| crystal | functional | energy change from the start [eV] |
|---|---|---|
| Si: silicon with 3 O added, structure 5a0424 | PBEsol | -0.51 |